First-principles data

ZnNiRuO4 [Imma] | r2SCAN+U | wavenumber of the strongest IR band: 500 1/cm | integrated molar absorption coefficient of the strongest IR line: 968 km/mol per formula unit | total IR intensity per unit volume: 67.41 km/mol per Å³ | relative contribution of the strongest band to the total infrared intensity: 19 % | ω_max(Γ) without LO-TO splitting: 661 1/cm